DFT results

## bare Mo(110) surface, I atom (bonded to H, and to 2 Mo of the surface) of intact adsorbed HI, surface coverage 0.89 nm⁻²
r2SCAN+rVV10 results
remark: at best metastable, as a reacted form is lower
I-H bond distance: 1.71 Å
distance from I to the nearest surface Mo atom: 2.80 Å
largest I(adsorbate)–Mo(surface) bond distance: 2.84 Å
Δz above the uppermost heavy atom of the adsorbate-free surface: 2.5 Å